Crystal	Space group	Functional	Result
monoclinic As₅Te₇At	Cm, no. 8	r²SCAN+rVV10	NN As–Te separation 2.64 Å; NN As–At separation 3.05 Å
CaLa2PtO6	P21/c	DFT-r2SCAN	NN Pt–O separation 2.03 Å; NN Ca–O separation 2.26 Å; NN La–O separation 2.40 Å
triclinic Tl₂USb₂S₆	P-1, no. 2	r²SCAN+rVV10	NN Sb–S separation 2.51 Å; NN U–S separation 2.70 Å; NN Tl–S separation 3.12 Å
HfZr3C2Sb2	P3m1	DFT-r2SCAN	NN Hf–C separation 2.30 Å; NN Zr–C separation 2.33 Å; NN Hf–Sb separation 2.98 Å; NN Zr–Sb separation 3.01 Å
tetragonal Y₂Mn₃FeGe₄	P-4m2, no. 115	DFT-r2SCAN	NN Fe–Ge separation 2.47 Å; NN Mn–Ge separation 2.47 Å; Ge–Ge nearest-neighbor distance 2.51 Å; NN Y–Ge separation 3.11 Å
trigonal Sr₃Ti₂VO₈	P-3m1, no. 164	r²SCAN+U	NN Ti–O separation 1.78 Å; NN V–O separation 2.09 Å; NN Sr–O separation 2.30 Å
cubic ScPdCuIn	F-43m, no. 216	DFT-r2SCAN	NN Cu–In separation 2.80 Å; NN Pd–In separation 2.80 Å; NN Sc–Pd separation 2.80 Å
MnAu3Zn5	P63/mcm	DFT-r2SCAN	NN Au–Zn separation 2.56 Å; Mn–Mn nearest-neighbor distance 2.73 Å; Zn–Zn nearest-neighbor distance 2.73 Å
Sc2SeSBr2	Pmm2	r²SCAN+rVV10	NN Sc–S separation 2.58 Å; NN Sc–Se separation 2.62 Å; NN Sc–Br separation 2.64 Å
cubic Fr₂NaGaCl₆	Fm-3m, no. 225	r²SCAN+rVV10	NN Ga–Cl separation 2.38 Å; NN Na–Cl separation 2.78 Å; NN Fr–Cl separation 3.66 Å
CaMgP2Se6	R3	r²SCAN+rVV10	NN P–Se separation 2.20 Å; NN Mg–Se separation 2.74 Å; NN Ca–Se separation 2.95 Å
monoclinic Ca₈CuAg₂	Cm, no. 8	DFT-r2SCAN	NN Ca–Ag separation 3.01 Å; NN Ca–Cu separation 3.06 Å